revTPSS predicts that Pb6Se5Te (space group C2/m) (remark: doubtful) has an electron band mass of 0.13 m_0.
r2SCAN predicts that CdHgTeS (space group Cc) has a CdHgS2–CdHgTe2 mixing energy (I-42d endmembers as reference) of 17.35 meV atom⁻¹.
MACE-MPA-0 (machine-learned potential) predicts that SrTeSe (space group Cc) (remark: doubtful) has a SrSe2–SrTe2 mixing energy (C2/c endmembers as reference) of 24.49 meV atom⁻¹.
r2SCAN predicts that a Bi substitutional on Se (Bi_Se) (site 3 of 3) in Cu2ZnSiSe4 (space group Pmn2_1) (1 in 16) has a lattice parameter a of 7.853 angstrom, a lattice parameter b of 6.813 angstrom, a c-axis length of 6.470 angstrom, a ⟨d⟩ from the doped site to its 4 NNs of 2.635 angstrom and a change in average atomic volume of 2.398 %.
r2SCAN predicts that a neutral missing Zr atom (V_Zr) in YZrSe3 (space group P-1) (30-atom cell, from the pure elements) has a formation energy of 1.46 eV.
HSE06 predicts that KLi2VO4 (space group I-42m) (remark: doubtful) has a hole effective mass mh* harmonically averaged over directions of 2.805 m_0.
PBEsol+D3 predicts that CsLiBr2 (space group Immm) has a Voigt–Reuss–Hill shear modulus of 6.21 GPa, a polycrystalline Young's modulus (Hill) of 16.50 GPa, a ν (Hill average) of 0.329, a longitudinal sound speed in the polycrystalline material of 2.538 km s⁻¹, a transverse elastic wave velocity in the polycrystal of 1.281 km s⁻¹ and a Debye characteristic temperature from elastic data of 133.4 K.
WC+SOC predicts that an O substitutional on C (O_C) (site 4 of 6) in Ti2Ta2AlC3 (space group P3m1) (16.7% O) has a DOS near EF (about ±0.4 eV) of 0.354 states/eV per atom.
HISS gives a (100)-oriented surface of YB (space group Cmcm) (8.8 Å film) a work function Φ of 3.81 eV.
r²SCAN+rVV10 predicts that Na substituting for Mn (next to 4 Co and 4 Mn) in Mn2CoAl (space group F-43m) (1 in 16) (remark: doubtful: it includes the strain energy of another functional's geometry) has a substitutional energy of 2.79 eV.
vdW-DF2 gives C substituting for Si in stannite Cu2ZnSiTe4 (space group I-42m) (1 in 5) (remark: doubtful: it includes the strain energy of another functional's geometry) a substitutional energy of 3.45 eV.
LDA+SOC predicts that a Si substitutional on W (Si_W) in WO3 (space group P4/nmm) (1 in 8) has a total spin magnetic moment of the cell of 0.036 μ_B and a max. atomic spin moment ms of 0.002 μ_B.